{"compound": "fcc Co(110)/cubic Rb2TeCl6(100) interface, fit 3", "method": "r²SCAN+rVV10", "shortest interatomic distance across the interface [angstrom]": 2.29, "interfacial dipole [eV]": 0.762}
{"compound": "Ni2Ti2Si3", "space_group": "No. 63", "method": "DFT (r2SCAN)", "heat of formation [eV per atom]": -0.68}
{"compound": "rhombohedral RbNdO2(10-14)/cubic LaAlO3(110), fit 2", "method": "r²SCAN+rVV10 with HSE06 band edges", "remark": "4f levels left out", "valence band offset ΔEv (positive if lower in LaAlO3) [eV]": 0.584, "conduction band offset ΔEc (positive if lower in LaAlO3) [eV]": 0.505}
{"compound": "tetragonal Ni2B(110)/monoclinic LuNbO4(010) interface", "method": "r²SCAN+rVV10", "remark": "this method failed a lab check: work of separation", "work of interfacial separation [J m-2]": 1.34}
{"compound": "tetragonal FePd(001)/fcc Cu(100) interface", "method": "r²SCAN+rVV10", "work of interfacial separation [J m-2]": 3.14, "shortest interatomic distance across the interface [angstrom]": 2.36, "contact potential across the interface [eV]": -0.476}
{"compound": "trigonal Si3N4(10-10)/tetragonal Zn3P2(100)", "method": "r²SCAN+rVV10 with HSE06 band edges", "valence band offset ΔEv (positive if lower in Zn3P2) [eV]": -1.50, "conduction band offset ΔEc (positive if lower in Zn3P2) [eV]": 3.47}
{"compound": "cubic TaC(100)/tetragonal BaO2(001) interface", "method": "r²SCAN+rVV10", "remark": "this method failed a lab check: work of separation", "work of interfacial separation [J m-2]": 1.31}
{"compound": "Hg0.5Zn0.1875Mg0.3125Se/Zn0.1875Mg0.8125Se on InP(001)", "method": "HSE06 + SOC", "conduction band offset ΔEc (positive if lower in Hg0.5Zn0.1875Mg0.3125Se) [eV]": 1.32, "valence band offset ΔEv (positive if lower in Zn0.1875Mg0.8125Se) [eV]": 0.737, "computed energy gap of Hg0.5Zn0.1875Mg0.3125Se [eV]": 1.16, "computed energy gap of Zn0.1875Mg0.8125Se [eV]": 3.22}
{"compound": "tetragonal Ti5Te4(110)/trigonal SnS2(0001) interface", "method": "r²SCAN+rVV10", "remark": "this method failed a lab check: work of separation", "work of interfacial separation [J m-2]": 0.490}
{"compound": "trigonal Ge2As2Te5(0001)/trigonal La2O2S(0001)", "method": "r²SCAN+rVV10 with HSE06 band edges", "valence band offset ΔEv (positive if lower in La2O2S) [eV]": 1.02, "conduction band offset ΔEc (positive if lower in La2O2S) [eV]": -2.61}
{"compound": "indium disilicate (In2Si2O7)", "space_group": "No. 14", "method": "DFT (r2SCAN)", "r2SCAN electronic dielectric constant": 3.25}
{"compound": "orthorhombic Sb2Se3(101)/cubic Ge(100), fit 4", "method": "r²SCAN+rVV10 with HSE06 band edges", "valence band offset ΔEv (positive if lower in Ge) [eV]": -0.156, "conduction band offset ΔEc (positive if lower in Ge) [eV]": 0.514}